W self-diffusion along the coherent interface of W(001) with TiN(001), 1:1 coincidence cell, rotation angle 0°, TiN strained by 5.9% and 5.9% / r2SCAN (remark: this method missed its lab check; an idealized interface) / vacancy formation energy of W: 3.08 eV / W self-interstitial atom formation energy: 7.50 eV